Task: estimate the r2SCAN+U result for triclinic YTi₇Si₈O₂₈ (space group P1, triclinic).
Answer: net magnetization 0.07 μB/atom

Q: What does DFT-r2SCAN give for the (401̄) monoclinic Zn₁₆Si₁₆CSb₃₁ surface (space group C2, monoclinic)?
A: The specific surface energy is 0.67 J m-2.

Q: What does the study of adsorption in HSE06 (starting from r2SCAN's structures) give for the (011̄2) rhombohedral SmAgO₂ surface (space group R3̄m, rhombohedral)?
A: The adsorption energy E_ads of H at the HSE06 level is 0.14 eV.

Task: estimate the DFT-r2SCAN result for orthorhombic Y₅Ge₂Sb₂ (space group Cmce, orthorhombic) (spin polarization neglected).
Answer: volume 26.6 Å³ per atom

Task: estimate the DFT-r2SCAN result for cubic Ti₃TlN (space group Pm3̄m, cubic).
Answer: mass density 8.07 g cm⁻³, E_compound − E_competing phases 37 meV per atom, cohesive energy (E_coh) 5.05 eV/atom and N(E_F) 0.43 per eV per atom

Task: estimate the DFT-r2SCAN result for the (11̄0) triclinic Zn₃Mn₂Ta₄O₁₆ surface (space group P1, triclinic) (remark: may be polar).
Answer: specific surface energy 1.07 J m-2

Q: What does DFT-r2SCAN give for tetragonal SrMg₈Al₄ (space group I4/mmm, tetragonal)?
A: The volume is 21.9 Å³ per atom.

Q: What does r2SCAN+rVV10 give for Ba2CdTe3 (space group Pnma)?
A: The mass density is 5.70 g cm⁻³, the E_compound − E_competing phases is -7 meV per atom and the cohesive energy (E_coh) is 3.80 eV/atom.

Task: estimate the DFT (LDA) result for tetragonal YRh₄Ge₆ (space group I4̄2m, tetragonal).
Answer: volume 16.8 Å³ per atom

Q: What does G₀W₀@r2SCAN give for Zn3(AsO4)2 (space group P21/c)?
A: The one-shot GW band gap is 5.31 eV.

Task: estimate the DFT-r2SCAN result for the (111) cubic Sc₂OsIr surface (space group Fm3̄m, cubic).
Answer: specific surface energy 2.35 J m-2

Task: estimate the DFT-r2SCAN result for hexagonal Ce₂Ru₃Ir₃B₄ (space group P6/mmm, hexagonal).
Answer: bulk modulus B 248 GPa

Task: estimate the the study of doping limits (r2SCAN, against HSE06's band edges) result for tetragonal Ba₂BeN₂ (space group I4/mmm, tetragonal).
Answer: p-type doping limit relative to the valence band maximum 0.43 eV, E_CBM − E_pin for n-type doping -0.24 eV and higher of the two doping limits, each measured into the gap from its band edge 0.43 eV

Task: estimate the HSEsol result for rhombohedral Pb₇ZnSn₂₄Te₃₂ (space group R3m, rhombohedral).
Answer: computed VBM–CBM gap 0.30 eV

Task: estimate the DFT-PBEsol result for hexagonal Sc₁₀As₃Te₃ (space group P6̄2m, hexagonal).
Answer: net magnetization 0.00 μB/atom

Q: What does DFT-PBEsol give for the (10-12) surface of Hf2SnN MAX phase (space group P63/mmc)?
A: The specific surface energy is 1.62 J m-2.

Q: What does r2SCAN+rVV10 give for Cs2Li2HfSe4 (space group C222)?
A: The mass density is 4.60 g cm⁻³, the E_compound − E_competing phases is 16 meV per atom and the cohesive energy (E_coh) is 4.02 eV/atom.

Task: estimate the DFT-r2SCAN result for open-framework Si (Si24) (space group Cmcm).
Answer: ΔH_f 0.11 eV/atom

Task: estimate the DFT-r2SCAN result for the (202̄1) hexagonal Ni₃N surface (space group P6₃22, hexagonal) (spin polarization neglected).
Answer: specific surface energy 1.83 J m-2

Task: estimate the DFT-r2SCAN result for the (110) CsCl-type IrAl surface.
Answer: specific surface energy 1.97 J m-2

Task: estimate the r2SCANh result for triclinic Sn₂₄Ge₇O₃₇(SO₃) (space group P1, triclinic).
Answer: bandgap calculated with spin–orbit coupling (SOC) 2.62 eV, mass density 5.53 g cm⁻³ and E_compound − E_competing phases 153 meV per atom

Task: estimate the DFT-r2SCAN result for the (012) monoclinic NiPt₃Si₄ surface (space group P2₁/m, monoclinic) (spin polarization neglected).
Answer: vacuum work function 4.96 eV

Task: estimate the DFT-r2SCAN result for ScNbGe (space group P4/nmm).
Answer: net magnetization 0.21 μB/atom

Task: estimate the r2SCAN+U result for monoclinic Ca₁₅Cu₁₆CrO₃₂ (space group C2/m, monoclinic) (remark: the magnetic order is undecided).
Answer: site magnetic moment (max.) 2.53 μB, saturation magnetization 0.05 T and spin polarization ratio at the Fermi energy (absolute value) 1 %

Q: What does DFT-r2SCAN give for the (100) surface of Rb2AgIn7 (space group P-4m2)?
A: The specific surface energy is 0.44 J m-2.

Task: estimate the DFT-r2SCAN result for orthorhombic YPdGa (space group Pnma, orthorhombic).
Answer: ΔH_f -0.94 eV/atom

Q: What does DFT-r2SCAN give for monoclinic TiNb₆Mo₃ (space group C2/m, monoclinic)?
A: The volume is 17.0 Å³ per atom.

Task: estimate the r2SCAN+rVV10 result for rhombohedral Zn₃BeS₄ (space group R3m, rhombohedral).
Answer: equilibrium crystal shape (ECS) flatness 1 and Wulff-averaged surface energy 0.659 J m-2

Q: What does DFT-r2SCAN give for the (103) ThCr2Si2-type SrCo₂Si₂ surface (spin polarization neglected)?
A: The vacuum work function is 3.49 eV.

Task: estimate the r2SCAN+rVV10 result for rhombohedral Rb₂Na₁₆Ba (space group R3m, rhombohedral).
Answer: bulk modulus B 6 GPa

Task: estimate the DFT-r2SCAN result for hexagonal C₆N₁₆ (space group P6₃/m, hexagonal).
Answer: net magnetization 0.00 μB/atom

Task: estimate the r2SCAN+rVV10 result for orthorhombic Hf₄GaC₂ (space group Cmcm, orthorhombic).
Answer: net magnetization 0.00 μB/atom